| Compound | Case | Method | Remark | Removal energy at the easiest site found, with any ligands taken from the surface [eV] |
|---|---|---|---|---|
| Br-adsorbed Al(100) (θ = 12.6 Br/nm², initially adsorbate-free surface) | removal of one surface atom as AlBr3(g), 1.27 nm² cell | r2SCAN+rVV10 | not checked against measurements; a rebuilt layer, which a real surface needn't reach; an upper bound | 0.87 |
| I/Si(100), coverage 8.5 I nm⁻², adsorbed on the clean p(2×2) buckled-dimer reconstruction | removal of one surface atom as SiI2(g), 1.18 nm² cell | r2SCAN+rVV10 | not checked against measurements; a rebuilt layer, which a real surface needn't reach; an upper bound | 0.97 |
| initially bare Rh(111), after adsorbing 4.0 F per nm² | removal of one surface atom as Rh(g), 0.75 nm² cell | RPBE//r2SCAN+rVV10 | not checked against measurements; an upper bound; r2SCAN+rVV10's magnetism here may be an artefact | 5.57 |
| fluorinated anatase TiO2(001), with 4.7 terminal F per nm², after replacing 2.3 O per nm² by 2 F each | removal of one surface atom as TiF4(g), 1.28 nm² cell | HSE06//r2SCAN+rVV10 | not checked against measurements; a rebuilt layer, which a real surface needn't reach; an upper bound | 3.87 |
| amorphous Al₂O₃ with 5.4 HCl nm⁻² adsorbed on the clean surface | removal of one surface atom as AlCl3(g), 1.11 nm² cell | HSE06//r2SCAN+rVV10 | not checked against measurements; a rebuilt layer, which a real surface needn't reach; an upper bound; one patch of a glass that a learned potential made | 2.95 |
| Br-adsorbed Nb(110) (θ = 9.8 Br/nm², initially adsorbate-free surface) | removal of one surface atom as NbBr5(g), 0.92 nm² cell | RPBE//r2SCAN+rVV10 | not checked against measurements; an upper bound | 2.70 |
| F/4H-SiC(112̄0) at 29.8 F per nm², starting from the bare surface | removal of one surface atom as CF4(g), 1.07 nm² cell | r2SCAN+rVV10 | not checked against measurements; a rebuilt layer, which a real surface needn't reach; an upper bound; not fully relaxed | 9.13 |
| initially bare GaAs(110), after adsorbing 13.3 H per nm² | removal of one surface atom as GaH3(g), 1.35 nm² cell | RPBE//r2SCAN+rVV10 | not checked against measurements; a rebuilt layer, which a real surface needn't reach; an upper bound | 1.51 |
| surface formed by adsorbing 2.2 HCl per nm² on hydroxylated MgO(111) with 13.1 bridging OH groups per nm² | removal of one surface atom as MgCl2(g), 0.92 nm² cell | HSE06//r2SCAN+rVV10 | not checked against measurements; an upper bound | 4.44 |
| diamond(111), with one H on each top C atom, after replacing 4.6 H per nm² by F | removal of one surface atom as CF4(g), 0.88 nm² cell | HSE06//r2SCAN+rVV10 | not checked against measurements; an upper bound | 10.21 |
| initially bare rutile GeO2(110), after replacing 1.9 O per nm² by 2 Br each | removal of one surface atom as GeBr4(g), 1.07 nm² cell | HSE06//r2SCAN+rVV10 | not checked against measurements; an upper bound; sensitive to the slab's thickness | 1.45 |
| initially bare NiSi(010), in the setting Pnma, whose b is the shortest axis, after adsorbing 14.2 Br per nm² | removal of one surface atom as SiBr4(g), 1.13 nm² cell | r2SCAN+rVV10 | not checked against measurements; a rebuilt layer, which a real surface needn't reach; an upper bound; the starting surface has a lower form | 0.60 |